DFT results

According to Stillinger-Weber (force field), Hg$_{2}$STe (space group No. 156) ((0001) biaxial strain, ε = +1%) has a lowest q = 0 optical phonon frequency ν$_{opt}$ (minus sign if imaginary) of 45.05 1/cm.

According to PET-OMat-S (machine-learned potential), half-Heusler NiTiSb (in the unit cell of NiMnSb) has a lowest q = 0 optical phonon frequency ν$_{opt}$ (minus sign if imaginary) of 210.4 1/cm.